We ran r2SCAN with HSE06 band edges on the hydrogen interstitial (H_{i}) in scheelite-type CaSeO4 and found that its emission width at 300 K (hole capture at charge 0) is 0.84 eV.
When Dy on Sn's site in TiSn3O8 [Immm] (site 2b at 0 0.5 0.5) is calculated with r2SCAN with HSE06 band edges (remark: further charges may be stable), the emission width at 300 K (electron capture at charge 0) is 0.65 eV.
We ran r2SCAN with HSE06 band edges on a substitutional silicon impurity at the vanadium site (Si_{V}) in monoclinic BiMgVO5 [P21/c] (remark: further charges may be stable) and found that its emission width at 300 K (electron capture at charge 0) is 0.70 eV.
When a substitutional lithium impurity at the magnesium site (LiMg) in orthorhombic ordered Mg0.5Zn0.5S [Pmc21] is calculated with r2SCAN with HSE06 band edges, the emission width at 300 K (electron capture at charge 0) is 0.46 eV.
When Mg vacancy in Mg5ZnO6 [C2/m] (site 4g at 0 0.33 0) is calculated with r2SCAN with HSE06 band edges (remark: further charges may be stable), the emission width at 300 K (electron capture at charge -1) is 0.64 eV.
When a substitutional carbon impurity at the nitrogen site (CN) in triclinic Sr5Mo2N7 [P-1] (site 2i at 0.03 0.55 0.82) is calculated with r2SCAN with HSE06 band edges, the emission width at 300 K (hole capture at charge -1) is 0.44 eV.
When a substitutional silicon impurity at the gallium site (SiGa) in monoclinic GaPoBr [P21/c] is calculated with r2SCAN+rVV10 with HSE06 band edges, the emission width at 300 K (hole capture at charge 0) is 0.38 eV.
When interstitial N in 2H-WS2 [P63/mmc] is calculated with r2SCAN+rVV10 with HSE06 band edges, the emission width at 300 K (electron capture at charge 0) is 0.19 eV.
We ran r2SCAN with HSE06 band edges on a substitutional nitrogen impurity at the sulfur site (NS) in orthorhombic CaY2S4 [Pnma] (site 4c at 0.47 0.25 0.12) and found that its emission width at 300 K (electron capture at charge 0) is 0.51 eV.
We ran HSE06 on the gold interstitial (Au_{i}) in orthorhombic Si2ON2 [Cmc21] (remark: further charges may be stable) and found that its emission width at 300 K (hole capture at charge 0) is 0.69 eV.
When O on F's site in CaSnF6 [R-3] is calculated with r2SCAN with HSE06 band edges, the emission width at 300 K (hole capture at charge -1) is 0.78 eV.
When a substitutional silicon impurity at the arsenic site (SiAs) in orthorhombic SrAgAsO4 [Cmcm] is calculated with r2SCAN with HSE06 band edges (remark: further charges may be stable), the emission width at 300 K (electron capture at charge 0) is 0.64 eV.
When a substitutional europium impurity at the praseodymium site (EuPr) in tetragonal NaPrO2 [I41/amd] is calculated with r2SCAN with HSE06 band edges, the emission width at 300 K (hole capture at charge -1) is 0.62 eV.
We ran r2SCAN with HSE06 band edges on a substitutional calcium impurity at the lanthanum site (CaLa) in double perovskite La2MgPtO6 (remark: further charges may be stable) and found that its emission width at 300 K (electron capture at charge 0) is 0.52 eV.
We ran r2SCAN with HSE06 band edges on Al on Si's site in Si5O(PO4)6 [R-3] (site 6c at 0 0 0.43) (remark: further charges may be stable) and found that its emission width at 300 K (electron capture at charge 0) is 0.95 eV.
When a substitutional magnesium impurity at the lanthanum site (MgLa) in rhombohedral KLaTe2 [R-3m] is calculated with r2SCAN+rVV10 with HSE06 band edges, the emission width at 300 K (electron capture at charge 0) is 0.47 eV.
When N on Al's site in Ga2AlN3 [Imm2] is calculated with r2SCAN with HSE06 band edges, the emission width at 300 K (hole capture at charge 0) is 0.65 eV.
When the hydrogen interstitial (H_{i}) in orthorhombic Mg2VN3 [Cmc21] is calculated with r2SCAN with HSE06 band edges, the emission width at 300 K (hole capture at charge 0) is 0.50 eV.
When Te on Cl's site in GaTeCl [Pnnm] is calculated with r2SCAN+rVV10 with HSE06 band edges, the emission width at 300 K (hole capture at charge -1) is 0.25 eV.
When an oxygen vacancy (VO) in orthorhombic CdGaON [Pca21] is calculated with r2SCAN with HSE06 band edges (remark: further charges may be stable), the emission width at 300 K (hole capture at charge 0) is 0.36 eV.
We ran r2SCAN+rVV10 with HSE06 band edges on P on Se's site in AgIn2PSe2 [I-4m2] and found that its emission width at 300 K (hole capture at charge -1) is 0.22 eV.
When Zr on Sc's site in SrCuScSe3 [P21/m] is calculated with r2SCAN with HSE06 band edges, the emission width at 300 K (hole capture at charge 0) is 0.29 eV.
We ran r2SCAN with HSE06 band edges on Ge on Li's site in Li2SrGeS4 [I-42m] (remark: further charges may be stable) and found that its emission width at 300 K (hole capture at charge 0) is 0.53 eV.
When a bismuth antisite on the selenium site (BiSe) in monoclinic Bi2O2Se [C2/c] is calculated with r2SCAN+rVV10 with HSE06 band edges (remark: further charges may be stable), the emission width at 300 K (hole capture at charge -1) is 0.34 eV.